CuCd<sub>2</sub>InS<sub>4</sub> (space group No. 121), T/K = 300 / r2SCAN meta-GGA / cubic anharmonic force as a percentage of the harmonic force at classical thermal displacements 23 / percentage contribution of four-phonon processes to the scattering of heat-carrying phonons 23 / percentage contribution of tunneling to thermal conductivity 2
Li<sub>4</sub>PbSnO<sub>6</sub> (space group No. 5) / r2SCAN meta-GGA / ω<sub>max</sub> 636 cm⁻¹ / frequency of the highest longitudinal optical (LO) mode at the Γ point 636 cm⁻¹ / mean vibrational frequency 320 cm⁻¹ / T<sub>D</sub> derived from the average phonon frequency 615 K / largest frequency gap in the phonon band structure 0 cm⁻¹ / E<sub>ZPE</sub> 59.6 meV atom⁻¹